Within r2SCAN molecular dynamics, the recoil ejection of W from the surface of initially clean W(110) surface with H at a coverage of 4.7 × 10¹⁴ cm⁻² (outward normal kick of 11.54 eV, W site with 10 W-W and 2 W-H bonds to the surface, 1.11 Å down from the uppermost atom, 0.85 nm² surface cell at 0 K, one trajectory) is found to have a normal kinetic energy of the W atom at 16.19 fs of 10.16 eV, a normal kinetic energy of the W atom at 31.59 fs of 8.58 eV, a normal kinetic energy of the W atom at 49.19 fs of 6.85 eV, a normal kinetic energy of the W atom at 68.99 fs of 4.97 eV, a normal kinetic energy of the W atom at 93.19 fs of 3.30 eV and a normal kinetic energy of the W atom at 123.84 fs of 2.05 eV.